First-principles data

Within r2SCAN+SOC, Sc substituting for Sn in Au5Sn (space group R32) (1 in 4) is found to have a near-Fermi-level density of states (DOS, window half-width ≈ 0.4 eV) of 0.303 states/eV per atom.
A Sb atom occupying a S lattice site (site 3 of 5) in Sn4S5SeTe2 (space group Pm) (1 in 10) was studied in rVV10, where its near-Fermi-level density of states (DOS, window half-width ≈ 0.4 eV) equals 0.371 states/eV per atom.
intermetallic ZrIr2Ni (space group P4/mmm) was studied in hybrid DFT (HSE06), where its near-Fermi-level density of states (DOS, window half-width ≈ 0.4 eV) equals 0.539 states/eV per atom, its GH equals 137.3 GPa, its Young's modulus E in the Hill approximation equals 349.8 GPa, its second-order elastic constant C11 equals 398.1 GPa, its second-order elastic constant C12 equals 173.5 GPa and its second-order elastic constant C13 equals 197.7 GPa.
Within r2SCAN+SOC, palladium tin selenide (Pd2SnSe3) (space group P-3m1) is found to have a near-Fermi-level density of states (DOS, window half-width ≈ 0.4 eV) of 0.487 states/eV per atom.
vanadium gold aluminum boride (V4AuAlB2) (space group Amm2) was studied in DFT (r2SCAN), where its near-Fermi-level density of states (DOS, window half-width ≈ 0.4 eV) equals 0.522 states/eV per atom.
A Lu atom occupying a La lattice site in rhombohedral LaCuO3 (1 in 8) was studied in DFT (r2SCAN), where its near-Fermi-level density of states (DOS, window half-width ≈ 0.4 eV) equals 0.253 states/eV per atom.
A Nb atom occupying a Ta lattice site in a sheet of Ta2CS2 (tantalum carbosulfide) (1 in 14) was studied in hybrid DFT (HSE06), where its near-Fermi-level density of states (DOS, window half-width ≈ 0.4 eV) equals 0.220 states/eV per atom.
La4PtSeS2 (space group P2/m) was studied in vdW-DF-C09, where its near-Fermi-level density of states (DOS, window half-width ≈ 0.4 eV) equals 0.663 states/eV per atom.
Within hybrid DFT (HSE06), a Pd atom occupying a Ta lattice site in WC-type tantalum nitride (25% Pd) is found to have a near-Fermi-level density of states (DOS, window half-width ≈ 0.4 eV) of 0.224 states/eV per atom.
TiIrPt2 (space group P4/mmm) was studied in hybrid DFT (HSE06), where its near-Fermi-level density of states (DOS, window half-width ≈ 0.4 eV) equals 0.416 states/eV per atom.
A neutral W-on-Ti antisite (site 3 of 4) in titanium tungsten aluminum carbide (Ti4WAl2C3) (space group R3m) (40-atom cell) was studied in hybrid DFT (HSE06), where its near-Fermi-level density of states (DOS, window half-width ≈ 0.4 eV) equals 0.300 states/eV per atom.
A neutral Sr interstitial in Sr3Mg4Y (space group P4/mmm) (32-atom cell) was studied in SCAN, where its near-Fermi-level density of states (DOS, window half-width ≈ 0.4 eV) equals 0.839 states/eV per atom.